{"formula": "a-GaZnO (Ga:Zn = 2:1)", "case": "O atom (neighbours Ga at 1.85 Å (which has 4 O), Zn at 1.87 Å (3 O), Zn at 1.96 Å (4 O); 2.86 Å from the defect) at an O vacancy holding one H (charge +1; as H on metal; the missing O was bonded to 2 Ga and 1 Zn; nearest metals Ga at 2.1 Å, Zn at 2.4 Å, Ga at 2.5 Å, Ga at 2.6 Å and Zn at 3.2 Å)", "xc": "r²SCAN", "remark": "not checked against measurements; a learned potential made the glass; without the cell's charged background, about 0.2 eV higher per unit of positive charge; with the core hole its sign may differ", "O 1s binding energy shift without final-state effects, relative to the O average in the defect-free film [eV]": 0.10, "initial-state oxygen 1s core-electron binding energy minus that of the same atom without the defect [eV]": 0.61}
{"formula": "a-GaZnO (Ga:Zn = 1:1)", "case": "O atom (bonded to 1 Ga and 2 Zn; 3.87 Å from the defect) at an O vacancy holding two H (charge +2; as one H on metal and a hydroxyl; the missing O was bonded to 2 Ga and 1 Zn; nearest metals Ga at 1.7 Å, Ga at 1.9 Å, Zn at 2.3 Å, Zn at 2.7 Å and Ga at 3.4 Å)", "xc": "r²SCAN", "remark": "not checked against measurements; a learned potential made the glass; without the cell's charged background, about 0.2 eV higher per unit of positive charge; with the core hole its sign may differ", "O 1s binding energy shift without final-state effects, relative to the O average in the defect-free film [eV]": -0.11, "initial-state oxygen 1s core-electron binding energy minus that of the same atom without the defect [eV]": -0.10}
{"formula": "a-InZnO (In:Zn = 5:1)", "case": "O atom (bonded to 3 In and 1 Zn; 2.91 Å from the defect) at an O vacancy with one H 4.1 Å away (charge +1; as H on metal; the missing O was bonded to 4 In; the metals nearest to the vacant site are In at 2.2 Å, In at 2.3 Å, In at 2.5 Å, In at 2.7 Å and Zn at 2.9 Å)", "xc": "r²SCAN", "remark": "not checked against measurements; a learned potential made the glass; without the cell's charged background, about 0.2 eV higher per unit of positive charge; with the core hole its sign may differ", "O 1s binding energy shift without final-state effects, relative to the O average in the defect-free film [eV]": 0.00, "initial-state oxygen 1s core-electron binding energy minus that of the same atom without the defect [eV]": 0.02}
{"formula": "amorphous In-Ga-Zn oxide (In:Ga:Zn = 1:4:1)", "case": "O atom (bonded to 1 In and 3 Ga; to 3 Ga without the defect; 3.43 Å from the defect) at interstitial H (charge +1; as a hydroxyl; nearest metals Zn at 2.5 Å, Ga at 2.6 Å, In at 2.6 Å, Ga at 2.8 Å and Ga at 2.8 Å)", "xc": "r²SCAN", "remark": "not checked against measurements; a learned potential made the glass; includes a lasting rearrangement of the glass; without the cell's charged background, about 0.2 eV higher per unit of positive charge; with the core hole its sign may differ", "O 1s binding energy shift without final-state effects, relative to the O average in the defect-free film [eV]": 0.60, "initial-state oxygen 1s core-electron binding energy minus that of the same atom without the defect [eV]": 0.43}
{"formula": "amorphous In-Zn oxide (In:Zn = 1:5)", "case": "O atom (neighbours Zn at 1.89 Å (which has 3 O), Zn at 1.94 Å (4 O), Zn at 1.98 Å (4 O), Zn at 2.00 Å (4 O); 3.04 Å from the defect) at an O vacancy (charge +2; the missing O was bonded to 1 In and 3 Zn; nearest metals Zn at 2.4 Å, Zn at 2.5 Å, Zn at 2.7 Å, Zn at 3.1 Å and In at 3.1 Å)", "xc": "r²SCAN", "remark": "not checked against measurements; a learned potential made the glass; includes a lasting rearrangement of the glass; without the cell's charged background, about 0.2 eV higher per unit of positive charge; with the core hole its sign may differ", "O 1s binding energy shift without final-state effects, relative to the O average in the defect-free film [eV]": 0.34, "initial-state oxygen 1s core-electron binding energy minus that of the same atom without the defect [eV]": 0.54}
{"formula": "a-InGaZnO4 (low density, 5.53 g/cc)", "case": "O atom (bonded to 2 In and 2 Ga; 2.81 Å from the defect) at an O vacancy holding two H (charge 0; as two H on metals; the missing O was bonded to 3 In and 1 Ga; nearest metals Ga at 1.9 Å, In at 2.3 Å, In at 2.4 Å, In at 2.8 Å and Zn at 3.3 Å)", "xc": "r²SCAN", "remark": "not checked against measurements; a learned potential made the glass; includes a lasting rearrangement of the glass; with the core hole its sign may differ", "O 1s binding energy shift without final-state effects, relative to the O average in the defect-free film [eV]": 0.44, "initial-state oxygen 1s core-electron binding energy minus that of the same atom without the defect [eV]": 0.08}
{"formula": "amorphous mixed oxide of indium, gallium and zinc in the atomic proportions 1:2:1", "case": "O atom (bonded to 2 In and 2 Zn; 3.68 Å from the defect) at interstitial H (charge -1; as a hydroxyl; nearest metals Ga at 2.3 Å, Ga at 2.4 Å, In at 2.5 Å, Ga at 2.6 Å and In at 2.9 Å)", "xc": "r²SCAN", "remark": "not checked against measurements; a learned potential made the glass; metals trap two of the electrons, and in HSE06 such forms are almost never as stable as charge +1; includes a lasting rearrangement of the glass; without the cell's charged background, about 0.2 eV higher per unit of positive charge; with the core hole its sign may differ", "O 1s binding energy shift without final-state effects, relative to the O average in the defect-free film [eV]": -0.30, "initial-state oxygen 1s core-electron binding energy minus that of the same atom without the defect [eV]": -0.04}
{"formula": "amorphous mixed oxide of indium, gallium and zinc in the atomic proportions 3:1:1", "case": "O atom (bonded to 3 In and 1 Zn; 2.59 Å from the defect) at an O vacancy holding one H (charge -1; as H on metal; the missing O was bonded to 2 In, 1 Ga and 1 Zn; nearest metals Zn at 2.0 Å, Ga at 2.1 Å, In at 2.3 Å, In at 2.5 Å and In at 3.2 Å)", "xc": "r²SCAN", "remark": "not checked against measurements; a learned potential made the glass; it may ionize in a larger cell; metals trap two of the electrons, and in HSE06 such forms are almost never as stable as charge +1; without the cell's charged background, about 0.2 eV higher per unit of positive charge; with the core hole its sign may differ", "O 1s binding energy shift without final-state effects, relative to the O average in the defect-free film [eV]": -0.11, "initial-state oxygen 1s core-electron binding energy minus that of the same atom without the defect [eV]": -0.22}
{"formula": "amorphous mixed oxide of indium, gallium and zinc in the atomic proportions 3:2:1", "case": "O atom (bonded to 2 In and 1 Ga; to 2 In and 2 Ga without the defect; 3.67 Å from the defect) at interstitial H (charge +1; as a hydroxyl; nearest metals Ga at 2.3 Å, Zn at 2.5 Å, Ga at 2.7 Å, In at 2.7 Å and Ga at 3.0 Å)", "xc": "r²SCAN", "remark": "not checked against measurements; a learned potential made the glass; without the cell's charged background, about 0.2 eV higher per unit of positive charge; with the core hole its sign may differ", "O 1s binding energy shift without final-state effects, relative to the O average in the defect-free film [eV]": -0.10, "initial-state oxygen 1s core-electron binding energy minus that of the same atom without the defect [eV]": 0.05}
{"formula": "amorphous mixed oxide of indium, gallium and zinc in the atomic proportions 1:3:6", "case": "O atom (bonded to 1 In, 1 Ga and 2 Zn; 3.13 Å from the defect) at an O vacancy holding two H (charge 0; as two H on metals; the missing O was bonded to 1 Ga and 3 Zn; nearest metals Ga at 1.6 Å, Zn at 2.1 Å, Zn at 2.2 Å, Zn at 2.7 Å and Zn at 3.4 Å)", "xc": "r²SCAN", "remark": "not checked against measurements; a learned potential made the glass; with the core hole its sign may differ", "O 1s binding energy shift without final-state effects, relative to the O average in the defect-free film [eV]": -0.24, "initial-state oxygen 1s core-electron binding energy minus that of the same atom without the defect [eV]": -0.23}
{"formula": "amorphous mixed oxide of indium, gallium and zinc in the atomic proportions 4:1:1", "case": "O atom (bonded to 3 In; 3.23 Å from the defect) at an O vacancy (charge 0; the missing O was bonded to 4 In; nearest metals In at 1.6 Å, In at 1.9 Å, In at 2.0 Å, In at 2.7 Å and In at 3.6 Å)", "xc": "r²SCAN", "remark": "not checked against measurements; a learned potential made the glass; with the core hole its sign may differ", "O 1s binding energy shift without final-state effects, relative to the O average in the defect-free film [eV]": 0.23, "initial-state oxygen 1s core-electron binding energy minus that of the same atom without the defect [eV]": 0.11}
{"formula": "amorphous In-Zn oxide (In:Zn = 2:1)", "case": "O atom (neighbours In at 2.07 Å (which has 4 O), In at 2.15 Å (6 O), In at 2.24 Å (6 O), In at 2.30 Å (6 O)), defect-free, quenched sample 3", "xc": "r²SCAN", "remark": "not checked against measurements; a learned potential made the glass", "O 1s binding energy shift without final-state effects, relative to the O average in the defect-free film [eV]": 0.30}